{"formula": "BaSrNdAlSe5", "sg": "Fmmm", "xc": "DFT-r2SCAN", "atomic volume [Å^3/atom]": 27.3}